DFT results

1. RhSn4 (P3121): HSE06 volume 23.0 Å³ per atom
2. TiOsPb (Cmcm), on the lattice of TiFePb: PBEsol density of states within about 0.4 eV of the Fermi level 0.613 states/eV per atom